Computed values

wurtzite AlSb, ε_biax = -1.5% in the (0001) plane by PBEsol (remark: doubtful) → mean high-frequency relative permittivity 11.61, direction-averaged n(0) 3.408; vs experiment: unstrained AlSb (F-43m): refractive index = 3.1 (at 10000 nm, 300 K, transmission and reflectance); unstrained AlSb (zincblende, F-43m): electronic permittivity = 10.24 (from refractive index)
trigonal SnSi5C6 (space group P3m1) by HSE06 → theoretical band gap 1.57 eV